At the RPBE//rev-vdW-DF2 level, the reaction Al(C2H5)3* → Al(C2H5)2* + C2H5* on Al-terminated γ-TiAl(110) precovered with 17.5 F per nm² (1.37 nm² cell) (remark: the layer has a lower arrangement that the search missed; the barrier may be too high, as the path starts above the reactants' lowest state; the surface itself rearranges; the search may have missed a lower arrangement of the layer; may include a further rebuilding of the surface; it binds differently on the clean surface) shows a transition-state destabilisation relative to the clean surface, both energies referenced to the gas (positive = less stable) of 0.66 eV.

At the RPBE//rev-vdW-DF2 level, TiBr4(ads) → TiBr3(ads) + Br(ads) on Al3Ti(110) (Al termination, H precoverage 17.1 nm⁻²) (1.4 nm² cell) (remark: the layer rearranges into a higher form than its reference, and a lower one may exist; the search may have missed a lower arrangement of the layer; it binds differently on the clean surface; the clean surface's value is doubtful) shows a transition-state destabilisation relative to the clean surface, both energies referenced to the gas (positive = less stable) of 1.28 eV.

At the optB88-vdW//rev-vdW-DF2 level, the reaction H2O* + Cl* → HCl* + OH* on Ir(111) precovered with 7.8 Cl per nm² (1.03 nm² cell) (remark: the same calculation in rev-vdW-DF2 missed its lab check on clean surfaces' barriers; the barrier may be too high, as the path starts above the reactants' lowest state; the search may have missed a lower arrangement of the layer; it binds differently on the clean surface) shows a transition-state destabilisation relative to the clean surface, both energies referenced to the gas (positive = less stable) of 0.33 eV.

At the r2SCAN+rVV10//rev-vdW-DF2 level, the reaction Sc(N(CH3)2)3* → Sc(CH3NCH2)(N(CH3)2)2* + H* on Al/Sc-terminated Al3Sc(111) precovered with 5.4 C2H5 per nm² (2.03 nm² cell) (remark: the same calculation in rev-vdW-DF2 missed its lab check on clean surfaces' barriers; the barrier may be too high, as the path starts above the reactants' lowest state; it binds differently on the clean surface) shows a transition-state destabilisation relative to the clean surface, both energies referenced to the gas (positive = less stable) of 2.40 eV.

At the rev-vdW-DF2 level, SiCl4(ads) → SiCl3(ads) + Cl(ads) over Cl-precovered (6.8 per nm²) Co/Si-terminated CoSi(100) (1.17 nm² cell) (remark: this method missed its lab check on clean surfaces' barriers; the surface itself rearranges; the layer rearranges into a higher form than its reference, and a lower one may exist; DFT didn't follow the whole path; it binds differently on the clean surface) shows a transition-state destabilisation relative to the clean surface, both energies referenced to the gas (positive = less stable) of 1.54 eV.

At the RPBE//rev-vdW-DF2 level, the reaction MoCp(CO)2(NO)* + O* → Mo(CO)2(NO)* + cyclo[CH(O)CHCHCHCH]* on Mo(321) precovered with 10.8 O per nm² (1.67 nm² cell) (remark: the surface itself rearranges; the layer rearranges into a higher form than its reference, and a lower one may exist; only an estimate, as no saddle converged; the clean surface's cell may differ in width; the clean surface's value is doubtful) shows a transition-state destabilisation relative to the clean surface, both energies referenced to the gas (positive = less stable) of 3.57 eV.

At the optB88-vdW//rev-vdW-DF2 level, the reaction Ti(N(CH3)2)2Cl2* → Ti(N(CH3)2)2Cl* + Cl* on Si-terminated C54-TiSi2(111) precovered with 5.1 I per nm² (1.36 nm² cell) (remark: the same calculation in rev-vdW-DF2 missed its lab check on clean surfaces' barriers; the barrier may be too high, as the path starts above the reactants' lowest state; the layer rearranges into a higher form than its reference, and a lower one may exist; it binds differently on the clean surface) shows a transition-state destabilisation relative to the clean surface, both energies referenced to the gas (positive = less stable) of 0.44 eV.

According to RPBE//rev-vdW-DF2, the elementary step Ru(dmpd)2* → Ru(CH3C(CH2)CHC(CH2)CH2)(dmpd)* + H* on CO-precovered Ru(10-15) (5.9 CO/nm²) (1.69 nm² cell, dmpd: 2,4-dimethylpentadienyl) (remark: it binds differently on the clean surface) has a transition-state destabilisation relative to the clean surface, both energies referenced to the gas (positive = less stable) of 2.50 eV.

At the r2SCAN+rVV10//rev-vdW-DF2 level, the reaction Co(iPr-amd)2* → Co(CH3CH(CH3)NC(CH2)NCH(CH3)CH3)(iPr-amd)* + H* on Si-terminated CoSi2(111) precovered with 4.0 I per nm² (1.49 nm² cell, iPr-amd: N,N'-diisopropylacetamidinate) (remark: the same calculation in rev-vdW-DF2 missed its lab check on clean surfaces' barriers; may be bound too weakly, as this method favours another spin; it binds differently on the clean surface) shows a transition-state destabilisation relative to the clean surface, both energies referenced to the gas (positive = less stable) of 2.49 eV.

At the optB88-vdW//rev-vdW-DF2 level, SiCl4* → SiCl3* + Cl* on NiSi(111) (Ni/Si-terminated) with 1.3 nm⁻² of preadsorbed N,N'-diisopropylacetamidinate (1.54 nm² cell, iPr-amd: N,N'-diisopropylacetamidinate) (remark: the same calculation in rev-vdW-DF2 missed its lab check on clean surfaces' barriers; DFT didn't follow the whole path; the clean surface's cell may differ in width) shows a transition-state destabilisation relative to the clean surface, both energies referenced to the gas (positive = less stable) of -0.19 eV.

At the rev-vdW-DF2 level, the surface reaction CH3CH2I_ads → CH3CHI_ads + H_ads on Rh(111) with 6.0 × 10¹⁴ cm⁻² of preadsorbed Cl (1.01 nm² cell) (remark: this method missed its lab check on clean surfaces' barriers; the clean surface's value is doubtful) shows a transition-state destabilisation relative to the clean surface, both energies referenced to the gas (positive = less stable) of 0.94 eV.

According to rev-vdW-DF2, the elementary step Pt(PF3)* → PF3* + Pt* on an Si-terminated PtSi(011) slab (lattice setting b < a < c) carrying 10.1 preadsorbed Si per nm² (1.58 nm² cell) (remark: this method missed its lab check on clean surfaces' barriers; the saddle has no imaginary mode on a rigid slab; it binds differently on the clean surface) has a transition-state destabilisation relative to the clean surface, both energies referenced to the gas (positive = less stable) of -0.94 eV.

According to optB88-vdW//rev-vdW-DF2, the reaction SiH3N(CH3)2* → SiH2N(CH3)2* + H* on Si-terminated tetragonal WSi2(112) precovered with 4.0 N(CH3)2 per nm² (1.24 nm² cell) (remark: the same calculation in rev-vdW-DF2 missed its lab check on clean surfaces' barriers; it binds differently on the clean surface) has a transition-state destabilisation relative to the clean surface, both energies referenced to the gas (positive = less stable) of 1.75 eV.

At the RPBE//rev-vdW-DF2 level, TaI5* → TaI4* + I* on the Al-terminated Al3Ta(110) surface with 7.2 CH3/nm² preadsorbed (1.4 nm² cell) (remark: the layer has a lower arrangement that the search missed; the layer rearranges into a higher form than its reference, and a lower one may exist; only an estimate, as no saddle converged; it binds differently on the clean surface) shows a transition-state destabilisation relative to the clean surface, both energies referenced to the gas (positive = less stable) of 1.86 eV.

According to RPBE//rev-vdW-DF2, the reaction Ni(CH2CHCH2)(Cp)* → Ni(CH2CHCH2)* + (Cp)* on Si-terminated NiSi2(111) precovered with 7.8 Cl per nm² (1.15 nm² cell) (remark: the surface itself rearranges; the layer rearranges into a higher form than its reference, and a lower one may exist; DFT didn't follow the whole path; it binds differently on the clean surface; the clean surface's value is doubtful) has a transition-state destabilisation relative to the clean surface, both energies referenced to the gas (positive = less stable) of 4.29 eV.

At the r2SCAN+rVV10//rev-vdW-DF2 level, the reaction SiH4* + F* → SiH3* + HF* on Si-terminated MnP-type RhSi(011) (axes b < a < c) precovered with 10.1 F per nm² (1.58 nm² cell) (remark: the same calculation in rev-vdW-DF2 missed its lab check on clean surfaces' barriers; the layer has a lower arrangement that the search missed; the barrier may be too high, as the path starts above the reactants' lowest state; the surface itself rearranges; the layer rearranges into a lower form than its reference; may include a further rebuilding of the surface; it binds differently on the clean surface; the clean surface's value is doubtful) shows a transition-state destabilisation relative to the clean surface, both energies referenced to the gas (positive = less stable) of 1.96 eV.